## ordered In0.75Ga0.25As0.25Sb0.75 (Pmm2, #25)
PBEsol results
E_form: -0.09 eV per atom

## A15 Nb3Ga
vdW-DF-cx results
remark: doubtful: it includes the strain energy of another functional's geometry
E_form: -0.18 eV per atom

## TaWN2 (P-6m2, #187)
revTPSS results
E_form: -0.62 eV per atom

## CoPtNi2 (C2/m)
PBE results
E_form: -0.03 eV per atom